Computed values

crystal & system & theory & remark & energy of the transition state relative to the gas-phase reactant [eV] \\
\hline
*MoF6 → *MoF5 + *F on NH*-precovered Mo(110), 5.3 NH* nm⁻² & 1.12 nm² cell & RPBE//rev-vdW-DF2 & the layer rearranges into a higher form than its reference, and a lower one may exist; any barrier to entering the layer is left out; DFT didn't follow the whole path; the saddle is mainly another motion than the bond's breaking & -1.45 \\
C2H2(ads) → 2 CH(ads) on Ru(0001) with 3.9 preadsorbed O atoms per nm² & 1.02 nm² cell & RPBE//rev-vdW-DF2 & any barrier to entering the layer is left out & -0.98 \\